According to rev-vdW-DF2, solid C15H30N3O6Sb (SMILES CCN(CC)C(=O)[O][Sb]([O]C(=O)N(CC)CC)[O]C(=O)N(CC)CC) (molecular crystal, space group R-3, Z = 2 in the primitive cell) (remark: this method missed its lab check on differences between like compounds) has a ZPE correction to the sublimation energy of -8.4 kJ mol⁻¹. According to rev-vdW-DF2, solid Mn(C5H5)(C3F4)(CO)2 (C3F4 has SMILES FC(F)=C=C(F)F) (molecular crystal, space group P-1, 2 formula units per primitive cell) (remark: this method missed its lab check on differences between like compounds) has a ZPE correction to the sublimation energy of -3.2 kJ mol⁻¹. At the rev-vdW-DF2 level, solid Fe(C8H10O4)(CO)3 (C8H10O4 has SMILES C=C(C(=C)C(=O)OC)C(=O)OC) (molecular crystal, space group P21/c, 4 formula units per primitive cell) (remark: this method missed its lab check on differences between like compounds) shows a ZPE correction to the sublimation energy of -5.1 kJ mol⁻¹. According to rev-vdW-DF2, solid Au(C9H18N2)(hmds) (C9H18N2 has SMILES CC(C)N1[C-]=[N+](C(C)C)CC1) (molecular crystal, space group C2/c, Z = 2 in the primitive cell) (remark: this method missed its lab check on differences between like compounds) has a ZPE correction to the sublimation energy of -4.5 kJ mol⁻¹.